Simulation summary

When La2O5Ra2 (Cmce) is calculated with HSE06, the volume per atom is 18.1 Å^3/atom.